First-principles data

- amorphous Si3N4 film surface with NH2 and NH site densities of 4.3 and 4.3 nm⁻², respectively, reaction N-H* + MoCl5 → N-MoCl4* + HCl at a full inhibitor layer of benzotriazole (bound by benzotriazole + NH2* → C6H4N3* + NH3; 3.4 per nm²), 1.16 nm² slab cell, gas phase at 10 Pa: transition-state theory on HSE06-D3(BJ)//r2SCAN+rVV10 (remark: not checked against measurements; a higher saddle may lie on the way; an unconfirmed saddle; its edge-sharing tetrahedra may be unusually reactive; one patch of a glass that a learned potential made; the slab has a lower form; with estimated vibrations) base-10 logarithm of the unimolecular rate constant from the adsorbed state in s⁻¹ at 400 °C -8.9
- non-crystalline In-Zn oxide of metal composition In:Zn = 5:1, O atom (bonded to 1 In and 2 Zn; 3.23 Å from the defect) at an O vacancy (charge +2; the missing O was bonded to 2 In and 1 Zn; nearest metals In at 1.9 Å, Zn at 2.0 Å, In at 2.2 Å, In at 3.0 Å and In at 3.2 Å): r2SCAN meta-GGA (remark: such values missed their lab check; a learned potential made the glass; the structure isn't a minimum in HSE06) ¹⁷O C_Q 4.83 MHz, asymmetry ηQ of the quadrupole coupling tensor 0.43
- SiMe3(NHSiMe3) adsorbed on dried amorphous SiO2, with strained, exposed Si and 1.4 free OH per nm², associative (non-dissociative) adsorption at 0.69 nm⁻²: rev-vdW-DF2//r2SCAN+rVV10 (remark: the same calculation in r2SCAN+rVV10 missed its lab check; one small patch, and a learned potential made the glass; the surface is metastable, as it has a lower form) adsorption energy, negative when adsorption is favourable -1.61 eV
- Ru in No. 194, B hopping between interstitial positions, least favorable direction for diffusion, contained in the (001) plane: r2SCAN+rVV10 + harmonic transition-state theory on rescaled r2SCAN geometries and vibrations (remark: the same calculation in r2SCAN missed its lab check on diffusivities) base-10 logarithm of the diffusivity D (m²/s) at 100 °C -32.9, base-10 logarithm of the diffusivity D (m²/s) at 400 °C -20.6, base-10 logarithm of the diffusivity D (m²/s) at 800 °C -14.9, effective activation energy of diffusivity, −kB d(ln D)/d(1/T), at 400 °C 2.04 eV, log10 of the diffusion pre-exponential factor D0 (m²/s) at 400 °C -5.4
- gas-phase reaction Y(iPr-fmd)3 → Y(iPr-fmd)2 + iPr-fmd, iPr-fmd: N,N'-diisopropylformamidinato: PBE0-D3(BJ) (remark: not checked against measurements; the functionals disagree widely) ΔH_diss(298 K) of the bond 492.5 kJ mol⁻¹, ΔrS(298 K, 1 bar) 253 J/(mol K)
- the gas-phase reaction AlH2(NEtMe) → AlH2(NHMe) + C2H4: ωB97M(2)//PBE0-D3(BJ) (remark: not checked against measurements) Δ‡H at 298 K (one step) 314.9 kJ mol⁻¹
- bare Pt(111), HfCl4 adsorbed on a full inhibitor layer of bis(dimethylamino)dimethylsilane (bound by SiMe2(NMe2)2 → SiC6H17N2* + ½ H2; 1.2 per nm²), less one molecule per cell,, 1.67 nm² cell, gas at 10 Pa: transition-state theory on rev-vdW-DF2//r2SCAN+rVV10 (remark: not checked against measurements; a better pose may have been missed; with estimated vibrations) log10(equilibrium coverage) of the molecularly adsorbed species at 250 °C, as a fraction of sites and with reactions neglected 0.0
- wurtzite ZnO doped with 4.17% Sr on the cation sites, zero pressure, one Zn46Sr2O48 SQS, single-domain state: r2SCAN+rVV10 (remark: not checked against measurements) piezoelectric modulus e33 1.36 C/m², piezoelectric modulus e31 -0.65 C/m², piezoelectric modulus e15 -0.53 C/m², e31,f piezoelectric coefficient of a substrate-clamped film -1.41 C/m²